Simulation summary

With LDA on r2SCAN+rVV10 geometries, we obtain for a free-standing (-111) slab of monoclinic (P21/c) ZrO₂ with 6 cation layers (2 H₂O adsorbed per face, 2 Gd for Zr and 1 O vacancy per 44 Å² cell, dopants in the second cation layer) (remark: the same calculation in r2SCAN+rVV10 missed its lab check) a ΔE_seg with respect to the film centre (negative favours segregation) of -0.274 eV per Gd.